{"formula": "MoP", "sg": "P-6m2, #187", "case": "free-standing 0.65 nm thick (11-20) film, 4 atomic layers, with 5.6 F atoms/nm² adsorbed in an ordered layer on the top face, 300 K, current along [1-100]", "xc": "RPBE on rescaled r²SCAN geometries", "remark": "not checked against measurements; very sensitive to the Fermi level", "ballistic conductance per width (Fermi level shifted by -0.2 eV) [G₀/nm]": 2.38, "ballistic conductance per width (Fermi level shifted by -0.1 eV) [G₀/nm]": 2.12, "ballistic conductance per width (Fermi level shifted by +0.1 eV) [G₀/nm]": 0.929, "ballistic conductance per width (Fermi level shifted by +0.2 eV) [G₀/nm]": 2.15}
{"formula": "near-interface C_O in an a-Al2O3/a-InGaZn4O7 stack", "case": "1.9 Å into the amorphous InGaZn4O7 from interface 1", "xc": "r²SCAN", "remark": "one site in one model; one charge is only metastable; the glass itself may hold the carrier; includes a wider rearrangement of the stack; the same calculation in HSE06 missed its lab check", "transition level above valence band of amorphous InGaZn4O7 (+4/+3) [eV]": 1.39, "transition level above valence band of amorphous InGaZn4O7 (+2/+1) [eV]": 1.71, "transition level above valence band of amorphous InGaZn4O7 (-1/-2) [eV]": 1.67}
{"formula": "the reaction Ru(hfac)2(CO)2* → Ru(CF3C(O)CC(CF3)O)(hfac)(CO)2* + H* on Ru(0001) precovered with 3.8 NH per nm²", "case": "1.59 nm² cell, hfac: hexafluoroacetylacetonate", "xc": "harmonic transition-state theory on rev-vdW-DF2", "remark": "this method missed its lab check on clean surfaces' barriers; may be too fast, as any rise to the separated fragments isn't counted", "log10 of the forward rate constant in s⁻¹ (200 °C)": 4.0, "log10 of the forward rate constant in s⁻¹ (300 °C)": 5.5, "log10 of the forward rate constant in s⁻¹ (400 °C)": 6.6}
{"formula": "free-standing Hf0.5Zr0.5O2 slab (parent phase: antipolar orthorhombic Pbca, orientation: (001), cation layers: 6)", "case": "indexed on a 10.0 × 5.2 × 5.1 Å cell, Hf and Zr in alternate planes, bare, doped with 1 La for Hf and 1 interstitial H per 53 Å² cell, dopants in the outermost cation layer", "xc": "one-shot HSE06 on r²SCAN+rVV10 orbitals and geometries", "remark": "the same calculation in r2SCAN+rVV10 missed its lab check; includes a lasting rearrangement of the host; includes a rearrangement of a face with the dopants in the middle", "segregation energy from the film's middle (negative if favorable) [eV per La]": -2.814}
{"formula": "ZrO2:(Sc,H) in the polar Pca2₁ phase, 6.25% cation-site Sc and 3.12% anion-site H", "case": "stress-free, one quasi-random Zr30Sc2O62H2 cell", "xc": "PBEsol", "remark": "not checked against measurements", "Hill bulk modulus [GPa]": 203, "Hill shear modulus [GPa]": 100}
{"formula": "amorphous In-Ga-Zn oxide (In:Ga:Zn = 5:1:6)", "case": "O atom (bonded to 2 In and 2 Zn; 4.00 Å from the defect) at interstitial H (charge -1; as a hydroxyl; nearest metals Zn at 2.4 Å, Zn at 2.4 Å, In at 2.6 Å, In at 2.7 Å and Ga at 3.1 Å)", "xc": "HSE06 on r²SCAN geometries", "remark": "such values missed their lab check; a learned potential made the glass; it may ionize in a larger cell; metals trap two of the electrons, and in HSE06 such forms are almost never as stable as charge +1", "quadrupole coupling C_Q of ¹⁷O [MHz]": -3.03}
{"formula": "β-Si3N4(0001) with 6.0 NH2 and 6.0 NH per nm²", "case": "Hf atom (in a molecule with no bond to the surface; bonded to 4 N) of intact adsorbed Hf(NEt2)4, coverage 0.67 per nm²", "xc": "HSE06 ΔSCF on r²SCAN+rVV10 geometries", "remark": "its lab check passed, but had no case like this; its calibration, in a metal, may not carry over; less sure for a transition metal in a compound", "core-level Hf 4f7/2 binding energy (from the vacuum level of the adsorbate-free surface, calibrated to one measured line) [eV]": 19.47}
{"formula": "reaction Rh(acac)(cod)* → Rh(CH3C(O)CHC(CH2)O)(cod)* + H* on Rh(111) precovered with 10.2 Si per nm²", "case": "1.57 nm² cell, acac: acetylacetonate, cod: 1,5-cyclooctadiene", "xc": "RPBE//rev-vdW-DF2", "remark": "it binds differently on the clean surface", "energy of the transition state less that on the clean surface, both relative to the gas [eV]": -1.07}
{"formula": "Ti(CH3)Cl(ads) → Ti(CH3)(ads) + Cl(ads) on Ti5Si3(0001) with mixed Si/Ti termination", "xc": "harmonic transition-state theory on optB88-vdW//rev-vdW-DF2", "remark": "the same calculation in rev-vdW-DF2 missed its lab check on barriers; the program warned about an electronic state", "log10 of the forward rate constant in s⁻¹ (200 °C)": 8.3, "log10 of the forward rate constant in s⁻¹ (300 °C)": 9.0, "log10 of the forward rate constant in s⁻¹ (400 °C)": 9.5, "log10 of the backward rate constant in s⁻¹ (300 °C, per site at unit coverages)": 5.9}
{"formula": "fluorinated monoclinic HfO2(001), with 7.6 bridging F per nm²", "case": "C atom (bonded to 2 O and C) of intact adsorbed acetic acid, coverage 0.95 per nm²", "xc": "PBEsol ΔSCF on r²SCAN+rVV10 geometries", "remark": "not checked against measurements; one of several forms of this termination; the surface is metastable, as it has a lower form; less sure, as electrons probably drifted into a level that the hole pulls down", "core-level C 1s binding-energy shift (relative to C bonded to 2 O and C in gaseous AcOH) [eV]": -0.10}
{"formula": "VSi2", "sg": "P6_222, #180", "case": "free-standing 0.41 nm thick (10-11) film, 9 atomic layers, both faces Si-terminated and cut 0.60 Å above the next Si layer, 300 K, current along [1-210]", "xc": "RPBE on rescaled r²SCAN geometries", "remark": "not checked against measurements", "ballistic conductance per width [G₀/nm]": 2.08, "ballistic conductance per cross-sectional area [×10¹⁵ S/m²]": 0.390, "ratio to the bulk's ballistic conductance per area": 0.936, "ratio to the bulk's conductivity (at the same constant relaxation time)": 1.17, "share of the ballistic conductance in the majority spin channel [%]": 53}
{"formula": "bare monoclinic ZrO2(-111)", "case": "O atom (bonded to C) of intact adsorbed CO, coverage 0.75 per nm²", "xc": "PBEsol ΔSCF on r²SCAN+rVV10 geometries", "remark": "not checked against measurements; less sure, as electrons probably drifted into a level that the hole pulls down", "core-level O 1s binding-energy shift (relative to O bonded to C in gaseous CO) [eV]": -2.25}
{"formula": "amorphous In-Ga-Zn oxide (In:Ga:Zn = 2:1:3)", "case": "O atom (bonded to 1 In, 1 Ga and 1 Zn; 3.03 Å from the defect) at an O vacancy (charge +2; the missing O was bonded to 2 Ga and 2 Zn; nearest metals Ga at 1.9 Å, Zn at 2.4 Å, Ga at 2.4 Å, Zn at 2.5 Å and Zn at 3.6 Å)", "xc": "HSE06 on r²SCAN geometries", "remark": "such values missed their lab check; a learned potential made the glass; includes a lasting rearrangement of the glass", "quadrupole coupling C_Q of ¹⁷O [MHz]": 5.65}
{"formula": "4H-SiC", "sg": "P6_3mc, #186", "case": "aluminum dopant on a carbon site (Al_C), 4H polytype, hexagonal (h) C site, charge +4, 1 unpaired electron, Al relaxed off the site, like an interstitial beside a vacancy, no free-carrier scattering, averaged over directions", "xc": "PBEsol (partly with r²SCAN force constants) + T-matrix and Boltzmann transport", "remark": "the same calculation in r2SCAN missed its lab check on dopants that give free carriers; the defect's scattering is probably a little low; leaves out scattering by the defect's spin or reorientation; rough, as its electronic state depends on the k-points; sensitive to a small gap between the defect's levels", "threshold defect concentration (lowering the lattice thermal conductivity at 300 K by 10%) [cm⁻³]": 1.1e+18, "threshold defect concentration (lowering the lattice thermal conductivity at 300 K by 50%) [cm⁻³]": 2.1e+19}
{"formula": "[MoO3(C6H5O)(OH)]²⁻ in aqueous solution", "case": "distorted trigonal bipyramidal, singlet, ligand bound by 1 phenolic O; ligand, in any protonation state: phenolate", "xc": "B3LYP-D4/C-PCM with no outer waters", "O-H bond length of the most positive H [Å]": 0.972, "zero-point energy [kJ/mol]": 303.7, "coordination number of Mo": 5}
{"formula": "MgZn7Se8", "sg": "F-43m, #216", "case": "boron in an interstitial position (B_i), an ordered alloy, in the growth that favours it most, with chemical potentials relative to the elements of 0 eV for B", "xc": "r²SCAN with HSE06 band edges", "remark": "a lower state may be missing; not checked against measurements", "formation energy with Fermi level at valence band top (charge +1) [eV]": 2.74, "formation energy with Fermi level at valence band top (charge 0) [eV]": 4.39, "formation energy with Fermi level at valence band top (charge -1) [eV]": 6.66, "formation energy with Fermi level in mid gap [eV]": 3.99}
{"formula": "interstitial O in a TiN(001)/m-HfO2(010)/TiN(001) stack with an excess of 7.5 O per nm²", "case": "5.5 Å from the electrode's outer plane at interface 1, in the monoclinic HfO2, 9.4×10¹³ per cm²", "xc": "r²SCAN", "remark": "one site in one model", "charge state at the electrode's Fermi level [e]": -2, "number of Bader electrons that the electrode gains from the defect": -0.72, "Bader charge of the O atom [e]": -1.32, "length of the O atom's shortest bond, to Hf [Å]": 2.030}
{"formula": "hydroxylated hexagonal La2O3(0001) surface with 10.0 OH/nm²", "case": "reaction O-H* + La(iPrCp)3 → O-La(iPrCp)2* + iPrCpH (first ligand exchange), 1.20 nm² cell", "xc": "r²SCAN+rVV10", "remark": "crowded by its periodic images", "H-C distance at the transition state (a bond that the reaction forms) [Å]": 1.31, "La-O distance at the transition state (a bond that the reaction forms) [Å]": 2.45, "O-H distance at the transition state (a bond that the reaction breaks) [Å]": 1.37, "La-C distance at the transition state (a bond that the reaction breaks, shortest of 5) [Å]": 3.59, "La-C distance at the transition state (a bond that the reaction breaks, longest of 5) [Å]": 5.78, "lower bound on the transition state's imaginary frequency [cm-1]": 878}
{"formula": "the reaction CCCC* → CCC* + C* on Al/Ru-terminated RuAl(110)", "xc": "harmonic transition-state theory on rev-vdW-DF2", "remark": "this method missed its lab check on barriers", "log10 of the forward rate constant in s⁻¹ (200 °C)": 0.2, "log10 of the forward rate constant in s⁻¹ (300 °C)": 2.5, "log10 of the forward rate constant in s⁻¹ (400 °C)": 4.1, "log10 of the backward rate constant in s⁻¹ (300 °C, per site at unit coverages)": 1.0}
{"formula": "zinc-blende InP", "sg": "F-43m", "case": "interstitial C, neutral, 2 unpaired electrons", "xc": "r²SCAN + T-matrix", "remark": "not checked against measurements; leaves out scattering by the defect's spin or reorientation; rough, as an atom is too loosely held to be harmonic", "lowest resonant phonon-scattering frequency (sharp or broad, from the scattering phase shifts) [THz]": 1.4}
{"formula": "a single Zn adatom at a B step (with a triangular microfacet) of Ag(111)", "xc": "transition-state theory on PBEsol with r²SCAN+rVV10's prefactor", "remark": "the same calculation in r2SCAN+rVV10 missed its lab check on barriers; only a scale, as the barrier is under 3 kT", "rate per path of hopping on the terrace (25 °C) [s⁻¹]": 1.1e+11, "rate per path of hopping on the terrace (100 °C) [s⁻¹]": 1.8e+11, "rate per path of hopping on the terrace (250 °C) [s⁻¹]": 3.4e+11, "rate per path of hopping on the terrace (400 °C) [s⁻¹]": 4.9e+11}
{"formula": "GaN (P63mc) at a doping level of 1.2×10²¹ cm⁻³ (2.78% substitution of Ga by In)", "case": "periodic array of neutral dopants, at the undoped r2SCAN lattice, no spin-orbit coupling", "xc": "TASK on r²SCAN geometries", "remark": "not checked against measurements", "number of free carriers per dopant in the host's bands": 0.00}
{"formula": "CoSi2", "sg": "Fm-3m, #225", "case": "randomly placed Cl atoms on Co sites, 2.9 per 100 lattice sites, or 9% of the Co sites", "xc": "LDA on PBEsol geometries", "remark": "many defects may have changed form on relaxing", "density of states at the Fermi level [states/(eV atom)]": 0.24}
{"formula": "alpha-Al2O3", "sg": "R-3c", "case": "Au on Al's site, charge +1, spin 1/2, about C1 symmetry, nucleus: O with 3 Al at 1.82 to 1.95 Å and 1 Au at 2.10 Å, 2.1 Å from the atom with the most spin", "xc": "HSE06", "principal ¹⁷O hyperfine value (smallest in size) [MHz]": -45.0, "principal ¹⁷O hyperfine value (middle in size) [MHz]": -45.2, "principal ¹⁷O hyperfine value (largest in size) [MHz]": -157, "core-polarization part of the isotropic ¹⁷O hyperfine coupling [MHz]": 30.7}
{"formula": "indium zinc oxide (amorphous, 5 In per 1 Zn)", "case": "In atom (bonded to 5 O at 2.10 to 2.21 Å), defect-free, quenched sample 6", "xc": "r²SCAN with semicore states", "remark": "such values missed their lab check, which had only other elements; a learned potential made the glass", "quadrupole coupling C_Q of ¹¹⁵In [MHz]": 150}
{"formula": "Ni(CH2CHCH2)2* → Ni(CH2CHCH2)(CH2CHCH)* + H* on Ni/Si-terminated NiSi(111) with 5.2 preadsorbed CH3 per nm²", "case": "1.16 nm² cell", "xc": "harmonic transition-state theory on optB88-vdW//rev-vdW-DF2", "remark": "the same calculation in rev-vdW-DF2 missed its lab check on clean surfaces' barriers; the surface itself rearranges; the layer rearranges into a higher form than its reference, and a lower one may exist; may be too fast, as any rise to the separated fragments isn't counted", "log10 of the forward rate constant in s⁻¹ (200 °C)": -6.2, "log10 of the forward rate constant in s⁻¹ (300 °C)": -3.5, "log10 of the forward rate constant in s⁻¹ (400 °C)": -1.5, "log10 of the reaction probability per collision from the gas (300 °C, if the layer doesn't block it)": -14.7}
{"formula": "elementary step SiHCl3* → SiHCl2* + Cl* on C54-phase TiSi2(111) (Si termination) with Cl pre-adsorbed at 10.3 per nm²", "case": "1.36 nm² cell", "xc": "harmonic transition-state theory on rev-vdW-DF2", "remark": "this method missed its lab check on clean surfaces' barriers; the layer has a lower arrangement that the search missed; the surface itself rearranges; counts from the reactant's rearranged layer; the top may be too high, as its layer is in a higher form than the reactant's; may include a further rebuilding of the surface", "log10 of the reaction probability per collision from the gas (300 °C, if the layer doesn't block it)": -21.4}
{"formula": "transition state for S diffusion into Nb(110)", "case": "1.6 S atoms/nm², between its most stable site up to 2.15 Å deep and that 2.15 to 4.3 Å deep", "xc": "rev-vdW-DF2", "largest displacement of a host atom [Å]": 0.78, "strain energy of the host lattice [eV]": 3.14}
{"formula": "cubic BN (F-43m) with S on 3.12% of the N sites (2.7×10²¹ cm⁻³)", "case": "periodic array of neutral dopants, at the undoped r2SCAN lattice, no spin-orbit coupling", "xc": "TASK on r²SCAN geometries", "remark": "not checked against measurements", "mean energy of the S d level in the conduction band (above the valence band edge) [eV]": 7.56, "bottom of the S d level in the conduction band (above the valence band edge) [eV]": 7.33, "top of the S d level in the conduction band (above the valence band edge) [eV]": 7.75, "filling of the S d level in the conduction band [%]": 0.0, "share on S of the S d level in the conduction band [%]": 29}
{"formula": "2×1-reconstructed Ge(001), otherwise Cl-terminated", "case": "reaction BCl3(g) → BCl2* + Cl* (dissociative adsorption) at the two atoms of one dimer (bare Ge and bare Ge), 2.56 nm² cell", "xc": "transition-state theory on HSE06-D3(BJ)//r²SCAN+rVV10 with a ωB97M-V cluster correction", "remark": "r2SCAN+rVV10 missed its lab check on barriers; a barrierless path may exist", "log10 of the rate of crossing the barrier in s⁻¹ (from the gas at 1 Torr, per free site, 300 °C)": 4.2, "log10 of the rate of crossing the barrier in s⁻¹ (from the gas at 1 Torr, per free site, 400 °C)": 3.8, "log10 of the rate of crossing the barrier in s⁻¹ (from the gas at 1 Torr, per free site, 500 °C)": 3.5, "log10 of the rate constant of crossing the barrier in s⁻¹ (from the adsorbed state, 300 °C)": 9.7, "log10 of the rate constant of crossing the barrier in s⁻¹ (from the adsorbed state, 400 °C)": 10.0, "log10 of the rate constant of crossing the barrier in s⁻¹ (from the adsorbed state, 500 °C)": 10.3}
{"formula": "an extra Ni atom in amorphous AlN", "case": "charge -1, mean over cells' lowest sites", "xc": "r²SCAN", "remark": "this method missed its lab check; a learned potential made the glass; charge or spin leaves the guest in some cells", "distance from Ni to its nearest atom [Å]": 1.96}
{"formula": "aqueous-phase H2O2/NH3 oxidation of the Si–Si bond in a SiF3-SiH3 cluster representing silicon", "case": "3 further explicit waters, etchant at 1 mol/L, its parts already together, an alternative to the lowest path found, multistep oxidation", "xc": "PBE0-D3(BJ)/SMD//B3LYP-D4", "remark": "this method missed its lab check", "Gibbs energy barrier at 25 °C (largest rise from the reactants or any minimum reached first) [kJ/mol]": 39.1}